First-principles data

hybrid DFT (HSE06) gives the germanium–silicon complex (Ge_La–Si_La) in A-La2O3 (charge -1, spin 1/2, about C1 symmetry, nucleus: La with 7 O at 2.36 to 2.80 Å, 3.41 Å from the atom with the most spin) (remark: this charge is never the stable one; the isotropic part lacks core polarization) a smallest-magnitude principal value of the ¹³⁹La hyperfine tensor of -3.32 MHz, a principal ¹³⁹La hyperfine coupling of second-largest magnitude of -11.7 MHz and a largest-magnitude principal value of the ¹³⁹La hyperfine tensor of -12.9 MHz.

hybrid DFT (HSE06) gives La on Hf's site next to W on Hf's site in monoclinic HfO2 (P21/c) (charge 0, spin 1/2, about C1 symmetry, nucleus: La with 7 O at 2.25 to 2.44 Å, part of the defect, 3.36 Å from the atom with the most spin) (remark: hardly checked against measurements for such a metal; the isotropic part lacks core polarization) a smallest-magnitude principal value of the ¹³⁹La hyperfine tensor of 12.4 MHz, a principal ¹³⁹La hyperfine coupling of second-largest magnitude of 13.0 MHz and a largest-magnitude principal value of the ¹³⁹La hyperfine tensor of 16.8 MHz.